Relaxed structures from a DFT study of atomic N adsorbed on Ru(0001) precovered with 1.9 chd per nm²

They can include metastable forms and reference structures, such as a clean host or a free molecule. Learned potentials proposed many of the starting structures, and made any amorphous part.

A slab (C18H24NRu100), relaxed in rev-vdW-DF2 with the first 50 atoms held:
143
Lattice="13.5531 0 0 -6.7765 11.7373 0 0 0 22.5" pbc="T T F"
Ru 0 1.565 6
Ru 2.711 1.565 6
Ru 5.421 1.565 6
Ru 8.132 1.565 6
Ru 10.842 1.565 6
Ru -1.355 3.912 6
Ru 1.355 3.912 6
Ru 4.066 3.912 6
Ru 6.777 3.912 6
Ru 9.487 3.912 6
Ru -2.711 6.26 6
Ru 0 6.26 6
Ru 2.711 6.26 6
Ru 5.421 6.26 6
Ru 8.132 6.26 6
Ru -4.066 8.607 6
Ru -1.355 8.607 6
Ru 1.355 8.607 6
Ru 4.066 8.607 6
Ru 6.776 8.607 6
Ru -5.421 10.955 6
Ru -2.711 10.955 6
Ru 0 10.955 6
Ru 2.711 10.955 6
Ru 5.421 10.955 6
Ru 1.355 0.782 8.138
Ru 4.066 0.782 8.138
Ru 6.777 0.782 8.138
Ru 9.487 0.782 8.138
Ru 12.198 0.782 8.138
Ru 0 3.13 8.138
Ru 2.711 3.13 8.138
Ru 5.421 3.13 8.138
Ru 8.132 3.13 8.138
Ru 10.843 3.13 8.138
Ru -1.355 5.477 8.138
Ru 1.355 5.477 8.138
Ru 4.066 5.477 8.138
Ru 6.777 5.477 8.138
Ru 9.487 5.477 8.138
Ru -2.711 7.825 8.138
Ru 0 7.825 8.138
Ru 2.711 7.825 8.138
Ru 5.421 7.825 8.138
Ru 8.132 7.825 8.138
Ru -4.066 10.172 8.138
Ru -1.355 10.172 8.138
Ru 1.355 10.172 8.138
Ru 4.066 10.172 8.138
Ru 6.777 10.172 8.138
Ru -2.705 10.96 10.235
Ru -0.016 1.569 10.279
Ru 2.726 1.575 10.301
Ru 5.409 1.569 10.275
Ru 8.134 1.572 10.275
Ru 10.836 1.577 10.259
Ru -1.353 3.91 10.257
Ru 1.361 3.903 10.269
Ru 4.069 3.911 10.252
Ru 6.774 3.906 10.264
Ru 9.48 3.917 10.262
Ru 2.693 6.249 10.292
Ru -2.711 6.256 10.266
Ru 0.013 6.258 10.287
Ru 5.426 6.265 10.299
Ru 8.136 6.259 10.274
Ru -4.074 8.61 10.268
Ru -1.356 8.619 10.294
Ru 1.361 8.604 10.255
Ru 4.061 8.609 10.285
Ru 6.78 8.61 10.257
Ru -5.417 10.947 10.289
Ru -0.006 10.942 10.29
Ru 2.711 10.948 10.274
Ru 5.419 10.946 10.264
Ru 9.448 0.745 12.31
Ru 1.337 0.802 12.303
Ru 6.823 0.796 12.323
Ru -0.029 3.141 12.345
Ru 5.441 3.099 12.327
Ru -1.373 5.529 12.304
Ru 4.085 5.485 12.334
Ru 6.783 5.484 12.334
Ru -2.702 7.792 12.316
Ru -0.017 7.84 12.338
Ru 2.683 7.826 12.326
Ru 5.433 7.828 12.336
Ru 8.138 7.856 12.324
Ru 1.328 10.159 12.335
Ru 4.085 0.84 12.399
Ru 12.218 0.762 12.361
Ru 8.133 3.083 12.376
Ru 10.805 3.129 12.367
Ru 1.307 5.486 12.448
Ru 9.48 5.518 12.396
Ru -4.114 10.122 12.395
Ru -1.267 10.121 12.421
Ru 4.047 10.145 12.405
Ru 6.827 10.208 12.384
Ru 2.761 3.104 12.492
N -2.709 10.947 13.402
H 4.312 5.633 14.23
C 0.953 4.176 14.346
C 12.431 0.204 14.446
C 10.166 3.295 14.446
H 7.061 5.421 14.361
H 5.438 8.184 14.401
C 6.769 10.948 14.444
C 8.736 2.861 14.467
C 2.005 3.173 14.53
H -0.094 3.821 14.491
C 10.352 4.733 14.485
C 4.328 11.361 14.483
C 3.37 3.59 14.6
C 1.235 5.567 14.621
C 9.255 5.653 14.576
C 4.109 9.944 14.583
H 10.259 0.285 14.717
H 8.642 1.794 14.733
H -2.195 5.122 14.705
H -5.821 11.433 14.694
H 1.713 2.186 14.9
H 0.379 6.187 14.909
H 9.531 6.673 14.866
H 3.097 9.664 14.895
H 12.565 1.145 15.001
H 10.904 2.699 15.005
H 4.079 2.84 14.963
C 3.701 5.021 14.986
C 7.907 5.185 15.087
C 5.212 9.043 15.111
H 6.831 3.325 15.413
C 7.869 3.694 15.413
C 2.491 5.852 15.416
H 2.735 6.926 15.367
H 7.369 9.08 15.398
C 6.519 9.781 15.407
H 4.449 4.994 15.801
H 7.62 5.789 15.969
H 4.853 8.518 16.017
H 8.262 3.557 16.442
H 6.452 10.2 16.433
H 2.276 5.624 16.481

A slab (C18H24NRu100), relaxed in rev-vdW-DF2 with the first 50 atoms held:
143
Lattice="13.5531 0 0 -6.7765 11.7373 0 0 0 22.5" pbc="T T F"
Ru 0 1.565 6
Ru 2.711 1.565 6
Ru 5.421 1.565 6
Ru 8.132 1.565 6
Ru 10.842 1.565 6
Ru -1.355 3.912 6
Ru 1.355 3.912 6
Ru 4.066 3.912 6
Ru 6.777 3.912 6
Ru 9.487 3.912 6
Ru -2.711 6.26 6
Ru 0 6.26 6
Ru 2.711 6.26 6
Ru 5.421 6.26 6
Ru 8.132 6.26 6
Ru -4.066 8.607 6
Ru -1.355 8.607 6
Ru 1.355 8.607 6
Ru 4.066 8.607 6
Ru 6.776 8.607 6
Ru -5.421 10.955 6
Ru -2.711 10.955 6
Ru 0 10.955 6
Ru 2.711 10.955 6
Ru 5.421 10.955 6
Ru 1.355 0.782 8.138
Ru 4.066 0.782 8.138
Ru 6.777 0.782 8.138
Ru 9.487 0.782 8.138
Ru 12.198 0.782 8.138
Ru 0 3.13 8.138
Ru 2.711 3.13 8.138
Ru 5.421 3.13 8.138
Ru 8.132 3.13 8.138
Ru 10.843 3.13 8.138
Ru -1.355 5.477 8.138
Ru 1.355 5.477 8.138
Ru 4.066 5.477 8.138
Ru 6.777 5.477 8.138
Ru 9.487 5.477 8.138
Ru -2.711 7.825 8.138
Ru 0 7.825 8.138
Ru 2.711 7.825 8.138
Ru 5.421 7.825 8.138
Ru 8.132 7.825 8.138
Ru -4.066 10.172 8.138
Ru -1.355 10.172 8.138
Ru 1.355 10.172 8.138
Ru 4.066 10.172 8.138
Ru 6.777 10.172 8.138
Ru 10.84 1.561 10.244
Ru 2.706 6.256 10.246
Ru -5.429 10.955 10.24
Ru 5.421 1.548 10.262
Ru -0.01 1.561 10.28
Ru 2.709 1.558 10.28
Ru 8.132 1.557 10.264
Ru -1.372 3.916 10.292
Ru 1.358 3.933 10.273
Ru 4.07 3.908 10.261
Ru 6.754 3.907 10.277
Ru 9.493 3.912 10.296
Ru -0.001 6.248 10.261
Ru -2.714 6.264 10.268
Ru 5.419 6.256 10.272
Ru 8.125 6.269 10.277
Ru -4.088 8.601 10.282
Ru -1.352 8.606 10.288
Ru 1.34 8.595 10.285
Ru 4.074 8.604 10.279
Ru 6.765 8.617 10.262
Ru -2.704 10.966 10.29
Ru 0.004 10.957 10.263
Ru 2.703 10.953 10.288
Ru 5.43 10.959 10.281
Ru 1.344 0.814 12.323
Ru 0.058 3.131 12.314
Ru 2.673 3.126 12.301
Ru 8.096 3.167 12.317
Ru 6.773 5.445 12.31
Ru 4.076 5.481 12.308
Ru 9.492 5.472 12.332
Ru -2.75 7.847 12.313
Ru 2.737 7.834 12.327
Ru 4.045 10.13 12.311
Ru -4.043 10.192 12.326
Ru -1.357 10.154 12.32
Ru 1.38 10.161 12.33
Ru 9.435 0.728 12.386
Ru 4.02 0.798 12.352
Ru 12.256 0.762 12.392
Ru 10.841 3.225 12.405
Ru -1.404 5.485 12.354
Ru -0.051 7.836 12.448
Ru 5.408 7.782 12.351
Ru 8.113 7.781 12.443
Ru 6.81 0.741 12.481
Ru 5.375 3.136 12.454
Ru 1.389 5.447 12.479
Ru 6.764 10.225 12.489
N 10.842 1.575 13.395
H 8.421 3.196 14.217
H 2.99 7.921 14.245
H -3.849 10.351 14.24
C 5.024 1.826 14.366
C -0.406 6.537 14.355
C 6.783 8.151 14.352
C 6.056 0.803 14.527
H 3.974 1.504 14.531
C 0.63 5.517 14.517
H -1.454 6.204 14.516
H 5.96 7.414 14.494
C 6.434 9.559 14.531
C 7.43 1.188 14.595
C 5.346 3.213 14.623
C 2.003 5.909 14.587
C 8.132 7.703 14.615
C -0.095 7.926 14.617
C -6.08 10.537 14.601
H 4.504 3.843 14.93
H 0.319 4.529 14.869
H 8.236 6.652 14.909
H -0.944 8.552 14.919
H 5.425 9.8 14.878
H -6.377 11.53 14.95
H -1.033 11.551 14.878
H 8.127 0.424 14.951
C 7.797 2.609 14.979
H 2.695 5.143 14.952
C 2.358 7.329 14.994
C -4.677 10.114 14.995
H 1.442 9.259 15.346
C 6.611 3.469 15.415
H 6.885 4.537 15.362
C 1.166 8.192 15.412
H -3.493 8.333 15.357
C -4.55 8.648 15.414
H 8.555 2.567 15.782
H 3.092 7.279 15.821
H -4.337 10.771 15.818
H 6.394 3.249 16.481
H 0.943 7.985 16.479
H -4.847 8.564 16.48

A slab (C18H24NRu100), relaxed in rev-vdW-DF2 with the first 50 atoms held:
143
Lattice="13.5531 0 0 -6.7765 11.7373 0 0 0 22.5" pbc="T T F"
Ru 0 1.565 6
Ru 2.711 1.565 6
Ru 5.421 1.565 6
Ru 8.132 1.565 6
Ru 10.842 1.565 6
Ru -1.355 3.912 6
Ru 1.355 3.912 6
Ru 4.066 3.912 6
Ru 6.777 3.912 6
Ru 9.487 3.912 6
Ru -2.711 6.26 6
Ru 0 6.26 6
Ru 2.711 6.26 6
Ru 5.421 6.26 6
Ru 8.132 6.26 6
Ru -4.066 8.607 6
Ru -1.355 8.607 6
Ru 1.355 8.607 6
Ru 4.066 8.607 6
Ru 6.776 8.607 6
Ru -5.421 10.955 6
Ru -2.711 10.955 6
Ru 0 10.955 6
Ru 2.711 10.955 6
Ru 5.421 10.955 6
Ru 1.355 0.782 8.138
Ru 4.066 0.782 8.138
Ru 6.777 0.782 8.138
Ru 9.487 0.782 8.138
Ru 12.198 0.782 8.138
Ru 0 3.13 8.138
Ru 2.711 3.13 8.138
Ru 5.421 3.13 8.138
Ru 8.132 3.13 8.138
Ru 10.843 3.13 8.138
Ru -1.355 5.477 8.138
Ru 1.355 5.477 8.138
Ru 4.066 5.477 8.138
Ru 6.777 5.477 8.138
Ru 9.487 5.477 8.138
Ru -2.711 7.825 8.138
Ru 0 7.825 8.138
Ru 2.711 7.825 8.138
Ru 5.421 7.825 8.138
Ru 8.132 7.825 8.138
Ru -4.066 10.172 8.138
Ru -1.355 10.172 8.138
Ru 1.355 10.172 8.138
Ru 4.066 10.172 8.138
Ru 6.777 10.172 8.138
Ru 1.356 8.604 10.239
Ru -0.001 1.55 10.265
Ru 2.708 1.561 10.272
Ru 5.419 1.578 10.264
Ru 8.118 1.553 10.287
Ru 10.834 1.56 10.253
Ru -1.336 3.899 10.287
Ru 1.349 3.902 10.282
Ru 4.08 3.913 10.272
Ru 6.777 3.915 10.251
Ru 9.49 3.92 10.294
Ru -2.706 6.258 10.277
Ru -0.008 6.262 10.267
Ru 2.716 6.269 10.291
Ru 5.43 6.253 10.254
Ru 8.126 6.264 10.264
Ru -4.068 8.598 10.259
Ru -1.345 8.603 10.282
Ru 4.055 8.606 10.289
Ru 6.781 8.604 10.272
Ru -5.417 10.953 10.277
Ru -2.712 10.962 10.254
Ru 0.009 10.963 10.302
Ru 2.707 10.959 10.273
Ru 5.42 10.971 10.285
Ru 9.488 0.749 12.328
Ru 4.051 0.76 12.337
Ru 8.135 3.149 12.325
Ru 10.835 3.14 12.326
Ru 2.741 3.186 12.304
Ru 1.374 5.427 12.321
Ru -1.324 5.473 12.325
Ru 4.057 5.507 12.331
Ru 6.762 5.505 12.32
Ru 9.486 5.484 12.331
Ru 5.403 7.817 12.332
Ru 6.731 10.146 12.312
Ru -1.391 10.164 12.298
Ru 4.109 10.18 12.326
Ru 1.41 0.795 12.351
Ru 0.055 3.131 12.444
Ru -2.682 7.798 12.411
Ru -0.034 7.769 12.388
Ru 2.798 7.777 12.419
Ru 8.086 7.86 12.378
Ru -4.08 10.146 12.359
Ru 1.37 10.232 12.397
Ru 6.762 0.744 12.455
Ru 12.149 0.759 12.489
Ru 5.415 3.18 12.474
N 1.357 8.605 13.404
H 8.331 3.259 14.233
H 10.691 3.327 14.241
C 5.387 1.118 14.343
C 0.424 1.786 14.324
H 9.466 5.819 14.395
C 8.184 8.599 14.441
C -4.237 9.574 14.442
H 4.551 0.396 14.491
C 12.911 0.804 14.521
H 1.47 1.412 14.453
C 5.055 2.533 14.516
C -2.919 8.966 14.483
C 6.728 0.659 14.63
C 11.553 1.25 14.598
C 0.181 3.182 14.615
C 6.103 3.502 14.587
C -2.728 7.549 14.594
H 7.23 9.103 14.688
H -2.056 9.614 14.707
H 4.048 2.785 14.862
H 1.058 3.775 14.9
H 5.811 4.498 14.934
H -1.721 7.244 14.899
H 0.048 11.347 14.93
H 6.41 11.549 14.887
H 10.832 0.514 14.966
C 11.264 2.688 14.999
C 7.498 3.064 14.995
H -4.351 10.514 15.004
C -3.85 6.667 15.113
H 8.633 1.265 15.436
C 7.586 1.604 15.444
C -1.056 3.483 15.432
H -1.277 4.564 15.403
H 7.547 6.746 15.397
C 8.411 7.431 15.406
H 10.521 2.678 15.819
H 7.851 3.733 15.803
H -3.504 6.131 16.018
H 8.484 7.849 16.433
H 7.244 1.548 16.499
H -0.835 3.232 16.49

A slab (C18H24NRu100), relaxed in rev-vdW-DF2 with the first 50 atoms held:
143
Lattice="13.5531 0 0 -6.7765 11.7373 0 0 0 22.5" pbc="T T F"
Ru 0 1.565 6
Ru 2.711 1.565 6
Ru 5.421 1.565 6
Ru 8.132 1.565 6
Ru 10.842 1.565 6
Ru -1.355 3.912 6
Ru 1.355 3.912 6
Ru 4.066 3.912 6
Ru 6.777 3.912 6
Ru 9.487 3.912 6
Ru -2.711 6.26 6
Ru 0 6.26 6
Ru 2.711 6.26 6
Ru 5.421 6.26 6
Ru 8.132 6.26 6
Ru -4.066 8.607 6
Ru -1.355 8.607 6
Ru 1.355 8.607 6
Ru 4.066 8.607 6
Ru 6.776 8.607 6
Ru -5.421 10.955 6
Ru -2.711 10.955 6
Ru 0 10.955 6
Ru 2.711 10.955 6
Ru 5.421 10.955 6
Ru 1.355 0.782 8.138
Ru 4.066 0.782 8.138
Ru 6.777 0.782 8.138
Ru 9.487 0.782 8.138
Ru 12.198 0.782 8.138
Ru 0 3.13 8.138
Ru 2.711 3.13 8.138
Ru 5.421 3.13 8.138
Ru 8.132 3.13 8.138
Ru 10.843 3.13 8.138
Ru -1.355 5.477 8.138
Ru 1.355 5.477 8.138
Ru 4.066 5.477 8.138
Ru 6.777 5.477 8.138
Ru 9.487 5.477 8.138
Ru -2.711 7.825 8.138
Ru 0 7.825 8.138
Ru 2.711 7.825 8.138
Ru 5.421 7.825 8.138
Ru 8.132 7.825 8.138
Ru -4.066 10.172 8.138
Ru -1.355 10.172 8.138
Ru 1.355 10.172 8.138
Ru 4.066 10.172 8.138
Ru 6.777 10.172 8.138
Ru 4.072 3.908 10.239
Ru -2.707 6.251 10.245
Ru -2.7 10.955 10.241
Ru -0.018 1.568 10.282
Ru 2.727 1.569 10.278
Ru 5.421 1.572 10.282
Ru 8.134 1.577 10.279
Ru 10.861 1.554 10.277
Ru -1.355 3.923 10.261
Ru 1.364 3.92 10.286
Ru 6.774 3.905 10.264
Ru 9.497 3.911 10.269
Ru 0.004 6.25 10.263
Ru 2.702 6.266 10.283
Ru 5.443 6.256 10.287
Ru 8.128 6.256 10.283
Ru -4.066 8.618 10.293
Ru -1.334 8.603 10.296
Ru 1.356 8.608 10.267
Ru 4.074 8.616 10.277
Ru 6.783 8.607 10.273
Ru 0.001 10.948 10.29
Ru 5.424 10.946 10.259
Ru -5.414 10.952 10.287
Ru 2.713 10.955 10.254
Ru 6.825 0.785 12.31
Ru 9.465 0.789 12.328
Ru 1.354 0.855 12.306
Ru 0.025 3.124 12.315
Ru 2.696 3.119 12.326
Ru 10.837 3.131 12.311
Ru 4.054 5.498 12.322
Ru 9.525 5.481 12.301
Ru -2.73 7.774 12.317
Ru 2.753 7.841 12.306
Ru 5.425 7.812 12.323
Ru 8.134 7.847 12.334
Ru 1.351 10.188 12.329
Ru 4.067 0.844 12.395
Ru 12.251 0.795 12.442
Ru 8.189 3.137 12.35
Ru 1.391 5.474 12.351
Ru 6.825 5.493 12.439
Ru -4.13 10.133 12.395
Ru -1.274 10.145 12.394
Ru 6.825 10.173 12.356
Ru 5.387 3.097 12.484
Ru -1.384 5.44 12.489
Ru 0.058 7.833 12.451
Ru 4.044 10.145 12.473
N -2.705 10.947 13.399
H 9.232 0.96 14.235
H 3.867 5.623 14.239
H -2.969 7.969 14.213
C 7.177 4.123 14.332
C 5.824 11.24 14.35
C 0.378 6.499 14.367
C 6.12 3.132 14.526
H 8.225 3.759 14.462
C -0.675 5.499 14.535
H 1.42 6.145 14.52
C 4.77 10.243 14.521
H 6.868 10.886 14.504
C 12.322 0.898 14.608
C 4.761 3.567 14.595
C 6.918 5.519 14.611
C -2.042 5.919 14.584
C 0.093 7.89 14.63
C 3.405 10.662 14.58
H -0.368 1.506 14.905
H 6.403 2.135 14.875
H 4.036 2.825 14.942
H -0.384 4.51 14.899
H -2.756 5.173 14.945
H 7.79 6.117 14.899
H 0.952 8.501 14.931
H 5.06 9.253 14.884
H 2.693 9.915 14.944
C 9.855 0.353 14.981
C 4.454 4.997 14.996
C -2.371 7.353 14.971
H 10.812 2.266 15.327
C 11.064 1.193 15.398
C 5.677 5.808 15.428
H 5.441 6.885 15.396
C -1.164 8.177 15.421
H -1.41 9.25 15.383
H 9.118 0.317 15.806
H 3.707 4.976 15.812
H -3.131 7.329 15.774
H 11.279 0.987 16.468
H 5.9 5.562 16.487
H -0.956 7.931 16.483
